Computed values

| crystal | system | theory | result |
|---|---|---|---|
| first transition state in aqueous cleavage of the Si-C bond of Si(OSiH3)(OH)2-CH3 (cluster model of a low-k organosilicate) by NH2O⁻ | 3 further explicit waters, etchant at 1 mol/L, associative path; at this point: Si-O forms | ωB97M-V/SMD//B3LYP-D4 | Si–C(leaving group) Wiberg bond index 0.78; intrinsic atomic orbital (IAO) charge on the Si center 1.77 e; q_IAO(leaving C) -0.92 e; Wiberg bond index (WBI) for the incipient Si–O bond 0.24 |
| intermediate in the aqueous oxidation of the Si-C bond of Si(OSiH3)2(OH)-CH3 (a cluster model of a low-k organosilicate) by peracetic acid | 3 further explicit waters, etchant at 1 mol/L, multistep oxidation; at this point: adduct | ωB97M-V/SMD//B3LYP-D4 | Si–C(leaving group) Wiberg bond index 0.82; intrinsic atomic orbital (IAO) charge on the Si center 1.76 e; q_IAO(leaving C) -0.91 e |